{"formula": "tetragonal MnCoNi₂", "sg": "P4/mmm, No. 123", "xc": "r2SCAN", "unit-cell parameter a [Å]": 3.626, "c [Å]": 3.470}
{"formula": "rhombohedral NiAgCu₅", "sg": "R3m, No. 160", "xc": "MACE-MPA-0 (machine-learned potential)", "bulk modulus K [GPa]": 129}
{"formula": "tetragonal Pd₂AuCu₃(110) surface", "sg": "P4/mmm, No. 123", "case": "8.6 Å thick", "xc": "r²SCAN+rVV10", "work function Φ [eV]": 5.1}
{"formula": "cubic Rh₃Ga", "sg": "Pm-3m, No. 221", "xc": "r2SCAN", "ΔE_f [eV per atom]": -0.3}
{"formula": "BaCaBi", "sg": "P4/nmm", "xc": "r2SCAN", "N(E) within ~0.4 eV of E_F [states/eV per atom]": 1.142, "Hill shear modulus [GPa]": 12.06, "E_VRH [GPa]": 31.17, "second-order elastic constant C11 [GPa]": 46.34, "second-order elastic constant C12 [GPa]": 16.87, "second-order elastic constant C13 [GPa]": 14.43}
{"formula": "rhombohedral Mo₃S₃I", "sg": "R-3, No. 148", "case": "neutral molybdenum vacancy, supercell size: 28 atoms", "xc": "r²SCAN+SOC", "N(E) within ~0.4 eV of E_F [states/eV per atom]": 0.399}
{"formula": "tetragonal LiYB₄H₁₆", "sg": "P-42m, No. 111", "case": "neutral fluorine interstitial, supercell size: 44 atoms", "xc": "rMS-RPBEl", "calculated largest eigenvalue gap in the neighborhood of the Fermi level [eV]": 5.925, "calculated occupied-unoccupied gap [eV]": 0.059}
{"formula": "Ti5CuNi2", "sg": "I4/mmm", "xc": "HSE06", "remark": "doubtful: the cell and its end members may not have kept one structure", "mixing energy relative to Ti₅Ni₃ and Ti₅Cu₃ in the Im-3m structure [meV/atom]": -0.222}
{"formula": "Ta10Nb", "case": "(001) film, about 7 Å thick ({510} on the underlying cubic axes), with W for the outermost Ta", "xc": "PBEsol", "work function Φ [eV]": 4.0}
{"formula": "rhombohedral In₃Al₄AsSb₆", "sg": "R3m, No. 160", "case": "neutral interstitial antimony, vs. pure elements, 42 atoms/cell", "xc": "HSE06", "remark": "doubtful: it includes the strain energy of another functional's geometry", "formation energy [eV]": 3.3}
{"formula": "monoclinic Sc₃Te₂S₂(110) surface", "sg": "C2/m, No. 12", "case": "10.7 Å thick", "xc": "PBEsol", "work function Φ [eV]": 4.4}
{"formula": "tetragonal NiFe(110) surface", "sg": "I4₁/amd, No. 141", "case": "9.9 Å thick", "xc": "r2SCAN", "mean NN distance [Å]": 2.408, "film thickness t from the outermost nuclear positions [Å]": 8.541, "separation of the closest pair of atoms [Å]": 2.326}
{"formula": "Sr2NbO4", "sg": "I4/mmm", "xc": "MACE-MPA-0 (machine-learned potential)", "bulk modulus K [GPa]": 118}
{"formula": "orthorhombic GaAl₄P₂As₃", "sg": "Imm2, No. 44", "case": "neutral phosphorus vacancy (next to 4 Al), vs. pure elements, 30 atoms/cell", "xc": "vdW-DF-C09", "remark": "doubtful: it includes the strain energy of another functional's geometry", "formation energy [eV]": 4.0}
{"formula": "hexagonal Ca₂Au₃Bi", "sg": "P6/mmm, No. 191", "case": "zirconium atom occupying a calcium lattice site (next to 12 Au and 2 Ca), 1 of 12 replaced", "xc": "r²SCAN+SOC", "remark": "doubtful", "ΔE_sub [eV]": 0.7}
{"formula": "tetragonal AgBGeO₄(100) surface", "sg": "I-4, No. 82", "case": "9.7 Å thick", "xc": "MACE-MPA-0+D3(BJ) (machine-learned potential)", "surface energy γ [J/m^2]": 1.2}